Calculated properties

Formula  Case  Functional  Remark  Isotropic ⁶⁷Zn hyperfine coupling [MHz]  Principal ⁶⁷Zn hyperfine value (smallest in size) [MHz]  Principal ⁶⁷Zn hyperfine value (middle in size) [MHz]  Principal ⁶⁷Zn hyperfine value (largest in size) [MHz]
non-crystalline In–Ga–Zn oxide with [In]:[Ga]:[Zn] = 4:2:3  Zn atom (neighbours O at 1.88, 2.12 and 2.12 Å; H at 1.57 Å; nearest metal In at 2.83 Å; 1.57 Å from the defect) at an O vacancy holding one H (charge 0; as H on metal; the missing O was bonded to 3 In and 1 Zn; nearest metals In at 1.9 Å, In at 2.4 Å, Zn at 2.5 Å, In at 2.6 Å and Zn at 3.6 Å)  r²SCAN  not checked against measurements; a learned potential made the glass; it may ionize in a larger cell; the isotropic part lacks core polarization; this form is never the stable one in HSE06  54.9  51.9  53.4  59.4
non-crystalline In–Ga–Zn oxide with [In]:[Ga]:[Zn] = 1:3:6  Zn atom (neighbours O at 1.90, 2.02 and 2.27 Å; H at 1.62 Å; nearest metal Ga at 2.82 Å; 1.62 Å from the defect) at an O vacancy with one H 2.4 Å away (charge 0; as H on metal; the missing O was bonded to 1 Ga and 2 Zn; the metals nearest to the vacant site are Zn at 1.6 Å, Ga at 1.8 Å, Ga at 2.7 Å, Zn at 2.9 Å and Zn at 3.4 Å)  HSE06 on r²SCAN geometries  not checked against measurements; a learned potential made the glass; the isotropic part lacks core polarization; this form is never the stable one in HSE06  16.1  15.1  15.5  17.7